Simulation summary

When one N atom replacing one O atom in amorphous In-Ga oxide (In:Ga atomic ratio 1:1) (at an O position whose bonds measured 1.82 and 2.01 Å to Ga and 2.16 and 2.20 Å to In before the defect was created) is calculated with HSE06 (remark: a learned potential made the glass; not checked against measurements, and a related check on crystals missed; a single hole may be bound too weakly; one site in one model), the transition level below conduction band (+1/0) is -0.42 eV and the transition level above valence band (+1/0) is 2.98 eV. We ran DD-r2SCAN on the H$_{i}$-O$_{i}$ complex in hexagonal lanthanum sesquioxide (ground-state configuration in each charge state) (remark: the same atoms are lower as another defect; the pair may not be bound; not checked against measurements) and found that its transition level above valence band (+2/+1) is 0.83 eV, its pressure coefficient of the transition level's height above the valence band (+2/+1) is -18 meV/GPa and its pressure coefficient of the transition level's depth below the conduction band (+2/+1) is 21 meV/GPa. When AlCl3 adsorbed on Si(100)-(2×1), with one OH and one H on each dimer, and every OH on the same side of the row (coverage 0.85 per nm², intact) is calculated with HSE06-D3//r2SCAN+rVV10 (remark: not checked against measurements), the adsorption energy (against half a free Al2Cl6 molecule) is -1.36 eV. We ran r2SCAN+rVV10//PBE0-D3(BJ) on the gas-phase reaction Al(CH3CH(CH2)CH3)2I → Al(CH3CH(CH2)CH3)I + CH3CH(CH2)CH3 (remark: not checked against measurements) and found that its reaction enthalpy at 298 K is 294.6 kJ/mol. We ran r2SCAN+rVV10 on P42/nmc-phase HfO$_{2}$ whose cation sites are 18.8% Nd and whose O sites are 4.69% vacant, the vacancies compensating the dopant (relaxed lattice parameters and positions (zero stress), one Hf$_{26}$Nd$_{6}$O$_{61}$ SQS, no configurational averaging) (remark: not checked against measurements; the tetragonal cell is distorted, and is tetragonal only on average; nearer to cubic than to tetragonal) and found that its shortest edge of the pseudocubic cell is 5.147 Å, its middle edge of the pseudocubic cell is 5.158 Å and its longest edge of the pseudocubic cell is 5.180 Å. We ran LAK on r2SCAN geometries on an In atom (neighbours O at 2.11, 2.13, 2.13, 2.28, 2.32 and 2.38 Å; nearest metal Ga at 3.06 Å; 5.18 Å from the defect) at an O vacancy (charge +1; the missing O was bonded to 1 In, 1 Ga and 1 Zn; nearest metals Ga at 1.8 Å, Zn at 1.9 Å, In at 2.4 Å, Zn at 3.3 Å and Zn at 3.4 Å) in amorphous In-Ga-Zn oxide (In:Ga:Zn = 2:1:2) (remark: not checked against measurements; a learned potential made the glass; the isotropic part lacks core polarization; this form is never the stable one in HSE06) and found that its isotropic ¹¹⁵In hyperfine coupling is 28.8 MHz, its principal ¹¹⁵In hyperfine value (smallest in size) is 27.7 MHz, its principal ¹¹⁵In hyperfine value (middle in size) is 27.9 MHz and its principal ¹¹⁵In hyperfine value (largest in size) is 30.7 MHz. When the reaction 1/2 S2(g) → S(surface) on initially bare Ru(0001), after adsorbing 1.3 S per nm² (0.76 nm² cell) is calculated with rev-vdW-DF2//r2SCAN+rVV10 (remark: r2SCAN+rVV10 missed its lab check), the mean reaction energy (from zero up to this coverage) is -3.48 eV. We ran LC-ωPBE-D3(BJ)/SMD//B3LYP-D4 on H$_{2}$F$_{3}$⁻-mediated Si–O bond scission in the SiO$_{2}$ model cluster Si(OSiH$_{3}$)F$_{2}$-OSiH$_{3}$ in water (3 extra explicit H2O, [etchant] = 1 M, associative pathway) (remark: this method missed its lab check) and found that its Gibbs energy of the fourth transition state relative to the separated reactants (Si-O breaks, 25 °C) is 22.8 kJ/mol and its Gibbs energy of the product complex relative to the separated reactants (25 °C) is 2.6 kJ/mol. We ran RPBE//rev-vdW-DF2 on F atom transfer from adsorbed TaF$_{4}$ to the Al-terminated Al$_{3}$Ta(110) surface, leaving TaF$_{3}$* (remark: this method puts whole depositions too far uphill) and found that its reaction energy (each species adsorbed separately) is 0.22 eV. When AlBrI$_{2}$ adsorbed on the Al-terminated Al$_{3}$Ti(110) surface is calculated with optB88-vdW//rev-vdW-DF2 (remark: the same calculation in rev-vdW-DF2 missed its lab check), the adsorption energy (negative if bound) is -2.32 eV and the formation energy (against Al(s), HBr(g), HI(g) and H2(g)) is -5.37 eV. We ran ωB97M-V/SMD//B3LYP-D4 on aq. HO$_{2}$⁻ oxidation of GeH(SiH$_{3}$)(OH)-SiH$_{3}$ (Ge-Si bond, cluster model for SiGe) (3 additional explicit water molecules, 1 M etchant, stepwise oxidation) (remark: this method missed its lab check) and found that its electronic energy of the reactant complex relative to the separated reactants is -33.6 kJ/mol, its electronic energy of the intermediate relative to the separated reactants (with the bond whole) is -57.6 kJ/mol, its electronic energy of the second transition state relative to the separated reactants (Ge-O forms, Ge-Si breaks and O-O breaks) is -27.0 kJ/mol and its electronic energy of the product complex relative to the separated reactants is -515.2 kJ/mol. We ran HISS + transition-state theory with a kT/h prefactor on an O vacancy near the interface of amorphous HfO2 on amorphous Al2O3 (1.9 Å into the amorphous HfO2 from interface 1, total charge +1, reaction: H in the O vacancy → the vacancy + H on a nearby anion) (remark: one path at one site in one model; not checked against measurements) and found that its log10 of the zero-point-corrected forward rate per second (at 125 °C) is -30.1, its log10 of the zero-point-corrected forward rate per second (at 400 °C) is -12.3, its log10 of the zero-point-corrected reverse rate per second (at 125 °C) is 7.4 and its log10 of the zero-point-corrected reverse rate per second (at 400 °C) is 9.9.